Calculated properties

| Formula | Symmetry | Case | Method | Remark | Energy of formation [eV] |
|---|---|---|---|---|---|
| Zr$_{2}$MoN$_{3}$ | C2/m | Vac$_\text{Zr}^{0}$ (site 1 of 2), relative to the pure elements, supercell of 36 atoms | r2SCAN | - | 3.84 |
| Nb$_{2}$CuC MAX phase | - | Vac$_\text{C}^{0}$, relative to the pure elements, supercell of 32 atoms | OFR2 | doubtful: it includes the strain energy of another functional's geometry | 2.56 |
| TaW$_{2}$Mo$_{3}$C$_{3}$ | Cm | Vac$_\text{C}^{0}$ (next to 4 Mo, 1 Ta and 1 W), relative to the pure elements, supercell of 27 atoms | PET-OMat-S (machine-learned potential) | - | 1.06 |
| Ta$_{3}$MoAs$_{3}$P | Cm | Vac$_\text{Ta}^{0}$ (site 3 of 3), relative to the pure elements, supercell of 24 atoms | PET-OMat-S (machine-learned potential) | - | 2.01 |